scalar-relativistic r2SCAN run on isolated neutral Ar–Br diatomic system, lowest electronic state found, unrestricted calculation finished: net number of unpaired spins (1.1 Å apart) = 1, net number of unpaired spins (1.2 Å apart) = 1, net number of unpaired spins (1.3 Å apart) = 1, net number of unpaired spins (1.4 Å apart) = 1, net number of unpaired spins (1.5 Å apart) = 1, net number of unpaired spins (1.6 Å apart) = 1
scalar-relativistic Hartree-Fock run on an isolated pair of neutral Ca and Ru atoms, lowest electronic state found, spin-unrestricted (remark: unlike r2SCAN's) finished: net number of unpaired spins (1.6 Å apart) = 2
scalar-relativistic ωB97M-V run on isolated neutral Li–Be diatomic system, lowest electronic state found, unrestricted calculation (remark: unlike r2SCAN's) finished: net number of unpaired spins (0.1 Å apart) = 1, net number of unpaired spins (0.25 Å apart) = 1, net number of unpaired spins (0.3 Å apart) = 1, net number of unpaired spins (0.35 Å apart) = 1, net number of unpaired spins (1.1 Å apart) = 1, net number of unpaired spins (1.2 Å apart) = 1
scalar-relativistic Hartree-Fock run on isolated neutral Be–P diatomic system, lowest electronic state found, unrestricted calculation (remark: unlike r2SCAN's) finished: net number of unpaired spins (1.6 Å apart) = 3, net number of unpaired spins (1.8 Å apart) = 3
scalar-relativistic r2SCAN run on isolated neutral Al–Sc diatomic system, lowest electronic state found, unrestricted calculation finished: net number of unpaired spins (0.15 Å apart) = 2, net number of unpaired spins (0.2 Å apart) = 2, net number of unpaired spins (0.25 Å apart) = 2, net number of unpaired spins (0.3 Å apart) = 2, net number of unpaired spins (0.35 Å apart) = 0.00, net number of unpaired spins (0.4 Å apart) = 0.00
scalar-relativistic CCSD(T) run on free pair of neutral manganese atoms, lowest electronic state found, unrestricted calculation (remark: unlike r2SCAN's) finished: net number of unpaired spins (2.2 Å apart) = 0.00
scalar-relativistic r2SCAN run on isolated neutral B–Ar diatomic system, lowest electronic state found, unrestricted calculation finished: net number of unpaired spins (0.3 Å apart) = 1, net number of unpaired spins (0.35 Å apart) = 1, net number of unpaired spins (0.4 Å apart) = 1, net number of unpaired spins (0.45 Å apart) = 1, net number of unpaired spins (0.5 Å apart) = 1, net number of unpaired spins (0.6 Å apart) = 3
scalar-relativistic r2SCAN run on an isolated pair of neutral Cd and Hf atoms, lowest electronic state found, spin-unrestricted finished: net number of unpaired spins (0.4 Å apart) = 4, net number of unpaired spins (0.45 Å apart) = 4, net number of unpaired spins (0.5 Å apart) = 4, net number of unpaired spins (0.6 Å apart) = 6, net number of unpaired spins (0.7 Å apart) = 4, net number of unpaired spins (0.8 Å apart) = 4
scalar-relativistic r2SCAN run on isolated neutral He–Cs diatomic system, lowest electronic state found, unrestricted calculation finished: net number of unpaired spins (1 Å apart) = 1, net number of unpaired spins (1.1 Å apart) = 1, net number of unpaired spins (1.2 Å apart) = 1, net number of unpaired spins (1.3 Å apart) = 1, net number of unpaired spins (1.4 Å apart) = 1, net number of unpaired spins (1.5 Å apart) = 1
scalar-relativistic r2SCAN run on isolated neutral P–Kr diatomic system, lowest electronic state found, unrestricted calculation finished: net number of unpaired spins (1.1 Å apart) = 1, net number of unpaired spins (1.2 Å apart) = 1, net number of unpaired spins (1.3 Å apart) = 1, net number of unpaired spins (1.4 Å apart) = 1, net number of unpaired spins (1.5 Å apart) = 1, net number of unpaired spins (1.6 Å apart) = 1
scalar-relativistic r2SCAN run on isolated neutral Sr–Xe diatomic system, lowest electronic state found, unrestricted calculation finished: net number of unpaired spins (4.4 Å apart) = 0.00
scalar-relativistic r2SCAN run on an isolated pair of neutral K and Nb atoms, lowest electronic state found, spin-unrestricted finished: net number of unpaired spins (0.25 Å apart) = 4, net number of unpaired spins (0.3 Å apart) = 6, net number of unpaired spins (0.4 Å apart) = 2, net number of unpaired spins (0.45 Å apart) = 2, net number of unpaired spins (0.5 Å apart) = 2, net number of unpaired spins (0.6 Å apart) = 2
scalar-relativistic MP2 run on isolated neutral As–Hf diatomic system, lowest electronic state found, unrestricted calculation (remark: unlike r2SCAN's) finished: net number of unpaired spins (0.9 Å apart) = 1
scalar-relativistic LDA run on isolated neutral Fe–Ru diatomic system, lowest electronic state found, unrestricted calculation (remark: unlike r2SCAN's) finished: net number of unpaired spins (1.1 Å apart) = 0.00, net number of unpaired spins (1.5 Å apart) = 0.00, net number of unpaired spins (2 Å apart) = 4
scalar-relativistic MP2 run on isolated neutral Na–Tc diatomic system, lowest electronic state found, unrestricted calculation (remark: less sure, as one determinant describes the pair poorly; unlike r2SCAN's) finished: net number of unpaired spins (0.8 Å apart) = 0.00
scalar-relativistic r2SCAN run on isolated neutral Ne–As diatomic system, lowest electronic state found, unrestricted calculation finished: net number of unpaired spins (0.15 Å apart) = 1, net number of unpaired spins (0.2 Å apart) = 1, net number of unpaired spins (0.25 Å apart) = 1, net number of unpaired spins (0.3 Å apart) = 1, net number of unpaired spins (0.35 Å apart) = 1, net number of unpaired spins (0.4 Å apart) = 1